DFT results

AM05 run on SnGe2 in P-3m1 finished: formation energy from the elements = 0.04 eV/atom
mBEEF run on orthorhombic TaSe2F in Imma finished: formation energy from the elements = -1.06 eV/atom
r2SCAN meta-GGA run on tetragonal Ag4Au2TaNbS8 in P-4m2 finished: formation energy from the elements = -0.53 eV/atom
PET-OMat-S (machine-learned potential) run on TaMoGa in I4mm finished: formation energy from the elements = -0.16 eV/atom
r2SCAN+D3(BJ)-ATM run on Ta2MoW3 in Cmmm finished: formation energy from the elements = -0.06 eV/atom
MACE-MPA-0 (machine-learned potential) run on Mg4SnSiO8 in I-4 finished: formation energy from the elements = -2.58 eV/atom
MACE-MPA-0 (machine-learned potential) run on WMoPt2 in Pmm2 finished: formation energy from the elements = -0.29 eV/atom
SevenNet-0 (machine-learned potential) run on hexagonal Sr2Al3Ge in P-6m2 finished: formation energy from the elements = -0.36 eV/atom
TM run on Ti3TaNb2W3Al3 in Cmm2 (remark: doubtful: it includes the strain energy of another functional's geometry) finished: formation energy from the elements = -0.23 eV/atom
HSE06 hybrid DFT run on trigonal Sc3HfAl8 in P3m1 (remark: doubtful: it includes the strain energy of another functional's geometry) finished: formation energy from the elements = -0.51 eV/atom
PET-MAD-S 1.6 (machine-learned potential) run on hexagonal TiSi2C3 in P63mc finished: formation energy from the elements = -0.26 eV/atom
PET-OMAD-S (machine-learned potential) run on Ga4AlAs5 in I-4 finished: formation energy from the elements = -0.33 eV/atom
BEEF-vdW run on hexagonal Si3P4 in P63/m finished: formation energy from the elements = 0.10 eV/atom
r2SCAN meta-GGA run on WTaTe4 in R3m (remark: doubtful: it includes the strain energy of another functional's geometry) finished: formation energy from the elements = -0.23 eV/atom
HSE06 hybrid DFT run on monoclinic Ag2PbSnS2Se2 in C2 finished: formation energy from the elements = -0.37 eV/atom
PET-OMat-S (machine-learned potential) run on Ca5AsP7 in Cm finished: formation energy from the elements = -0.90 eV/atom